Calculated properties

We ran DFT-PBE on the (112̄0) face of hafnium niobium carbide (HfNbC₂) [P6̄m2] (6.4 Å film) and found that its electronic density of states near the Fermi level (within about 0.2 eV) is 0.618 states/eV per atom. When Sn substituting for Ga in In5GaAs6 [P-4m2] (1 in 4) is calculated with TPSS, the computed electronic gap between occupied and empty levels is 0.000 eV. When the (110) face of CoCuAl₂ intermetallic [P4/mmm] (10.2 Å film) is calculated with DFT-PBEsol, the net magnetization is 0.10 μB per atom. We ran DFT (LDA) on the (010) face of titanium nickel sulfide (TiNiS₂) [Imm2] (16.9 Å film) (remark: doubtful: it includes the strain energy of another functional's geometry) and found that its surface energy per unit area is 1.70 J m⁻². When NaLi3H8O4Cl4 [C2/m] is calculated with DFT-PBE (remark: doubtful), the hole effective mass (harmonic mean over directions) is 1.731 m_0. When chalcopyrite-type LiPN₂ is calculated with HSEsol, the computed largest eigenvalue gap in the neighborhood of the Fermi level is 5.016 eV and the computed electronic gap between occupied and empty levels is 5.016 eV. We ran DFT (LDA) on neutral V_O (next to 2 Nb) in zirconium niobium oxide (ZrNbO₄) [P4̄m2] (24-atom cell) and found that its electronic density of states near the Fermi level (within about 0.4 eV) is 0.359 states/eV per atom. When ordered Ga₂Te₂.₅S₀.₅ [P1] is calculated with DFT-PBE, the longitudinal wave speed c_L in a polycrystal is 2.863 km s⁻¹, the transverse sound velocity v_t of the polycrystalline aggregate is 1.708 km s⁻¹ and the Debye temperature derived from elastic moduli is 177.9 K. When a (010) slab of FeCoNi intermetallic (about 9 Å thick (on the ordered crystal's own axes), with Ru for the outermost Fe) is calculated with DFT-PBEsol, the mean distance to the closest neighbouring atom is 2.430 Å, the height difference Δz between the highest and lowest atoms is 7.191 Å and the minimum distance d_min from a substitution site to any atom in the rest of the slab is 2.500 Å. We ran DFT-PBEsol on L10 AgPd [P4/mmm] and found that its volumetric mass density is 11.48 g/cm³, its mean distance to the closest neighbouring atom is 2.780 Å, its mean nearest-neighbour (NN) distance of silver for a coordination number of 12 is 2.799 Å and its mean nearest-neighbour (NN) distance of palladium for a coordination number of 12 is 2.799 Å. When the (112̄0) face of ordered Ga₀.₅Al₀.₅As₀.₅Sb₀.₅ [P3m1] (8.4 Å film) is calculated with DFT-PBEsol, the ionization potential is 5.05 eV. We ran PET-OMat-S (machine-learned potential) on the (112̄0) face of Si₃CGe₂ [P3m1] (7.3 Å film) and found that its surface energy per unit area is 0.58 J m⁻².